PBEsol gives CaMn₂Bi₂ (space group P-3m1) (remark: not the ground state; doubtful) a MCA energy (positive for easy-axis anisotropy) of -0.889 meV/atom and a magneto-crystalline anisotropy energy (MAE) per volume (positive values favour an easy axis) of -5.386 MJ/m³.

PBEsol predicts that RhNi₄ (space group I4/mmm) ((001) biaxial strain, ε = +2%) (remark: doubtful: differences from other cells or methods may come from unequal k-meshes, smearings or other settings) has a MCA energy (positive for easy-axis anisotropy) of 0.018 meV/atom and a magneto-crystalline anisotropy energy (MAE) per volume (positive values favour an easy axis) of 0.257 MJ/m³.

PBEsol predicts that IrNi₅ (space group P-62m) (remark: doubtful) has a MCA energy (positive for easy-axis anisotropy) of 0.392 meV/atom, a magneto-crystalline anisotropy energy (MAE) per volume (positive values favour an easy axis) of 5.647 MJ/m³ and an orbital contribution to the magnetic moment of the most magnetic element of -0.006 μB.

PBEsol gives Cu₂RhCo₄Ni (space group P4/mmm) (remark: doubtful) a MCA energy (positive for easy-axis anisotropy) of 0.049 meV/atom and a magneto-crystalline anisotropy energy (MAE) per volume (positive values favour an easy axis) of 0.707 MJ/m³.

PBEsol predicts that BaCo₂Si (space group P6₃/mmc) ((0001) biaxial strain, ε = -3.6%) (remark: doubtful) has a MCA energy (positive for easy-axis anisotropy) of -0.021 meV/atom.

PBEsol predicts that CoAg (space group P4/nmm) (remark: doubtful) has a MCA energy (positive for easy-axis anisotropy) of -0.108 meV/atom.

PBEsol predicts that NiCo₃ (space group P4/nmm) (remark: doubtful: the differences between the cells may be largely numerical noise or rounding) has a MCA energy (positive for easy-axis anisotropy) of -0.018 meV/atom and a magneto-crystalline anisotropy energy (MAE) per volume (positive values favour an easy axis) of -0.271 MJ/m³.

PBEsol predicts that CoAu₅ (space group P4/mmm) ((001)-plane biaxial strain: +1.5%, cell clamped out of plane) (remark: doubtful) has a MCA energy (positive for easy-axis anisotropy) of 0.036 meV/atom.